Compound & Space group & Functional & E_f [eV atom⁻¹] \\
\hline
Ca4TaNbO9 & P3c1 & MACE-MPA-0 (machine-learned potential) & -3.16 \\